DFT results

Crystal & Case & Functional & Remark & Isotropic ⁹¹Zr hyperfine coupling a [MHz] \\
\hline
baddeleyite (zirconium(IV) oxide) & N$_{\mathrm{O}}$–N$_{\mathrm{O}}$, charge +2, spin 1, on the O site with 3 Zr at a mean 2.09 Å and the O site with 3 Zr at a mean 2.09 Å, about C1 symmetry, nucleus: Zr with 6 O at 2.07 to 2.26 Å and 1 N at 2.28 Å, 2.28 Å from the atom with the most spin & PBEsol on HSE06 geometries & the ground state is unsure; the isotropic part is numerically unsure by about 3 MHz; the isotropic part lacks core polarization & -20.3 \\